Computed values

ωB97M-V/SMD//B3LYP-D4 with no outer waters run on aqueous [MoO2(C6H4O2)2]²⁻, distorted octahedral, singlet, ligand bound by 4 phenolic O; ligand, in any protonation state: catecholate finished: Mo charge in Knizia's intrinsic atomic orbital scheme = 1.83 e, mean intrinsic atomic orbital charge per catecholate ligand = -1.21 e, mean q_IAO per oxo ligand = -0.70 e